DFT results

r2SCAN run on AgCuPd2Ca4P4 (Imm2, No. 44) finished: mean interatomic distance between silver and its 3 nearest neighbouring atoms = 2.451 Å